compound, symmetry, method, remark, electron band mass [m_0]
In3GaS4Te2, Cm, DFT (r2SCAN), -, 0.25
Al₅P₂AsSb₂, No. 160, DFT-PBEsol, -, 0.35
Ca₂AlSbO₆, No. 12, DFT (r2SCAN), -, 0.48
RbNa2OCl, P4/mbm, DFT-PBEsol, -, 0.35
Cs6H4IBr, C2/m, r²SCAN+rVV10, -, 0.51
FrAlO₂, No. 227, TASK, -, 0.30
B₆AsN₅, No. 157, DFT (r2SCAN), -, 0.39
Ca₂ZnO₂ClBr, No. 107, DFT (r2SCAN), doubtful, 0.86